Computed values

- Zr6AuZn5 (space group Immm), Au-197 Mossbauer data: DFT-r2SCAN quadrupole splitting ΔE_Q of Au 0.07 mm/s, electric field gradient V_zz at Au 0.62 ×10²¹ V/m², η of the EFG at Au 0.68
- VRu2P (space group Cmcm): r2SCAN+SOC V orbital magnetic moment (spin quantization axis along a) -0.005 Bohr magnetons